Mo$_2$RhIr in Pmmm; HSE06; D(E) averaged from about 0.2 eV below to about 0.2 eV above E$_F$ 0.330 states/eV per atom; mean Fermi velocity ⟨v$_F$⟩ 9.292 10⁵ m/s
Sc$_3$Sn in P6$_3$/mmc; r2SCAN; cell parameter a 6.421 Å; unit-cell edge length c 5.108 Å; crystal density 4.618 g cm⁻³; mean nearest-neighbour (NN) spacing 3.140 Å